compound	theory	remark	result
one Ca atom on free-standing graphene with a single C vacancy whose 3 rim atoms are replaced by N	rev-vdW-DF2 on r2SCAN+rVV10 geometries	not checked against measurements	permeation barrier across the sheet, referenced to the landing site 5.26 eV
isolated Au atom on free-standing monolayer h-BN with a four-atom hole (one N and its 3 neighbours) passivated by one H on each of its 6 rim atoms	r2SCAN+rVV10	not checked against measurements	permeation barrier across the sheet, referenced to the landing site 1.16 eV
one Ni atom on a free-standing octahedral (1T) PtSe2 monolayer missing one Se atom from the upper face and a nearest Se atom from the lower face	rev-vdW-DF2 on r2SCAN+rVV10 geometries	not checked against measurements	permeation barrier across the sheet, referenced to the landing site 1.04 eV
one chlorine atom on defect-free free-standing hexagonal bilayer SiO2	HSE06-D3(BJ) on r2SCAN+rVV10 geometries	r2SCAN+rVV10 missed the one such barrier measured; the atom probably desorbs more easily than it passes; partly strain, at r2SCAN+rVV10's lattice constant	activation energy for crossing the sheet from the site where it lands 0.77 eV; barrier to pass through the sheet from its deepest site 0.72 eV
single Ga atom on freestanding 1T-SnS2 monolayer with one S vacancy in the top S layer	HSE06+rVV10 on r2SCAN+rVV10 geometries	not checked against measurements; from below, a trap on the path costs more to leave	out-of-plane diffusion barrier across the sheet from the top side, from the landing site 0.91 eV; activation energy for passing through the sheet from below, starting from the landing site 1.09 eV
isolated Sb atom on suspended single-layer h-BN with a V_B defect whose 3 nearest-neighbour atoms are replaced by O	RPBE on r2SCAN+rVV10 geometries	not checked against measurements; assumes that the spin changes freely	permeation barrier across the sheet, referenced to the landing site 5.05 eV
lone silver adatom on suspended monolayer 1H-WS2 with one oxygen dopant replacing an S atom of the upper face	r2SCAN+rVV10	not checked against measurements	out-of-plane diffusion barrier across the sheet from the top side, from the landing site 7.11 eV; activation energy for passing through the sheet from below, starting from the landing site 7.05 eV
single Na atom on freestanding pristine monolayer GaS	RPBE on r2SCAN+rVV10 geometries	not checked against measurements	permeation barrier across the sheet, referenced to the landing site 2.29 eV
Pd single atom + 21.8° 5/7 tilt GB (N-N bonds) in free-standing h-BN monolayer	RPBE on r2SCAN+rVV10 geometries	not checked against measurements	out-of-plane diffusion barrier across the sheet from the top side, from the landing site 2.75 eV; activation energy for passing through the sheet from below, starting from the landing site 2.76 eV
one Co atom on free-standing pristine monolayer WSe2 in the 1H phase, under 6% biaxial tension	r2SCAN+rVV10	not checked against measurements; may not be converged; a trap on the path costs more to leave; assumes that the spin changes freely	permeation barrier across the sheet, referenced to the landing site 0.16 eV
one Zr atom on free-standing monolayer 1H-MoS2 with a vacancy of one Mo and three of its S neighbours (cut from the upper face)	r2SCAN+rVV10	not checked against measurements; the atom falls into the opening, which then holds it; a hop in from further out wasn't calculated; leaving the opening costs more	out-of-plane diffusion barrier across the sheet from the top side, from the landing site 0.00 eV; activation energy for passing through the sheet from below, starting from the landing site 0.00 eV
single Pt atom on freestanding pristine monolayer GaSe	RPBE on r2SCAN+rVV10 geometries	not checked against measurements; a trap on the path costs more to leave	permeation barrier across the sheet, referenced to the landing site 0.49 eV
one Fe atom on free-standing nanoporous graphene with a H-terminated one-ring pore (6 C atoms removed, 6 rim atoms each bonded to one H)	r2SCAN+rVV10	not checked against measurements; a lower path may be missing	permeation barrier across the sheet, referenced to the landing site 1.31 eV
single Sn atom on freestanding pristine monolayer InSe	r2SCAN+rVV10	not checked against measurements	permeation barrier across the sheet, referenced to the landing site 1.51 eV
lone antimony atom on a free-standing one-layer 1H-MoSe2 membrane with one vacant Se column (two Se atoms missing)	HSE06+rVV10 on r2SCAN+rVV10 geometries	not checked against measurements; leaving the opening costs more	permeation barrier across the sheet, referenced to the landing site 1.84 eV
single Au atom on freestanding 1T-HfSe2 monolayer with one Se vacancy in the top Se layer	r2SCAN+rVV10	not checked against measurements	out-of-plane diffusion barrier across the sheet from the top side, from the landing site 3.88 eV; activation energy for passing through the sheet from below, starting from the landing site 0.76 eV